First-principles data

crystal, symmetry, theory, remark, result, experimental value
Cs3Na2NpCl9 (cesium sodium neptunium chloride), P-3m1, r2SCAN+rVV10, -, mean atomic volume 31 A^3/atom, -
La4IrPSe2, P2/m, r2SCAN+rVV10, -, La 5d electron count per atom (filled states) 2.0; normalized first moment of the occupied La 5d projected density of states about E_F -3.01 eV; La 4f electron count per atom (filled states) 0.2; normalized first moment of the occupied La 4f projected density of states about E_F -2.47 eV; Ir 5d electron count per atom (filled states) 8.0; normalized first moment of the occupied Ir 5d projected density of states about E_F -2.72 eV, -
intermetallic Zr5Sn, Cmmm, r2SCAN, -, density of states at the Fermi energy 0.86 per eV per atom, -
CsLiSeO3·2H2O, Cm, r2SCAN, -, Bader partial charge averaged over Cs sites 0.89 e; Bader partial charge averaged over Li sites 0.90 e; Bader partial charge averaged over H sites 0.63 e; Bader partial charge averaged over Se sites 2.00 e; Bader partial charge averaged over O sites -1.26 e, -
Zr2Cu2Au, P4/mbm, r2SCAN, -, density of states at the Fermi energy 0.91 per eV per atom, -
NaCr3O8, C2/m, r2SCAN+U, -, Bader partial charge averaged over Na sites 0.91 e; Bader partial charge averaged over Cr sites 2.14 e; Bader partial charge averaged over O sites -0.92 e, -
C8H12N2O4, P-1, r2SCAN+rVV10, -, hole effective mass at 22 degrees from the direction perpendicular to the bc plane 12 m0; hole mass 12° off [110] 16 m0, -
Sc3SbP, Pmmn, r2SCAN, "metallic, and in good metals electrons carry most of the heat", Pugh's ratio B/G 2.06; longitudinal wave speed c_L 5.62 km/s; transverse elastic wave velocity v_t 3.05 km/s; average acoustic velocity 3.41 km/s; Debye temperature θ_D 363 K; amorphous limit of the lattice thermal conductivity 0.84 W/mK, -
Ag10Ge3S11, P-1, r2SCAN, -, energy above hull (E_hull) 1 meV/atom; cohesive energy per atom 3.30 eV/atom; ρ 5.43 g/cm^3, "Ag10Ge3S11 (monoclinic, Cc): density = 5.434 g/cm³ (calculated from lattice parameters, X-ray)"
MgZn2Br6 (magnesium zinc bromide), C2/c, r2SCAN+rVV10 shifted to the HSE06 gap, -, "E_onset (direct absorption, α = 1/μm) 4.39 eV; theoretical offset of the absorption onset above the band gap 0.11 eV; E_onset (direct absorption, α = 10/μm) 5.43 eV; direct absorption coefficient at 589 nm 0.00 per μm; theoretical maximum power conversion efficiency of a 0.5 μm thick solar cell from direct absorption 0.0 %", -
Cu2HgI3Br, Cm, r2SCAN+rVV10, -, valence-band separation E_v1 − E_v2 0.00 eV, -
Na2RhNpSe4 (sodium rhodium neptunium selenide), P2/m, r2SCAN, -, electron effective mass along the b axis 0.47 m0; m_e* (8° from [100]) 0.78 m0; electron m* at 8° relative to the a–b plane normal 1.0 m0, -
HoPdAs (holmium palladium arsenide), Pnma, r2SCAN, -, volume-normalised absorption cross-section of a small spherical particle in water over 400–700 nm 10 μm²/μm³; volume-normalised absorption cross-section of a small spherical particle in water over 700–1350 nm 2.7 μm²/μm³, -
NaTlCuBr3 (sodium thallium copper bromide), P21/m, r2SCAN + SOC, -, valence-band spin-splitting energy 0.00 meV; linear spin-splitting coefficient for holes 0.00 eV Å; CB spin splitting 0.00 meV; CB spin-splitting coefficient α 0.00 eV Å, -
CoOF3, C2/m, r2SCAN+U+rVV10, -, mean atomic volume 12 A^3/atom, -
NaFe3O5 (sodium iron oxide), Pnnm, r2SCAN+U, -, bulk modulus K 133 GPa, -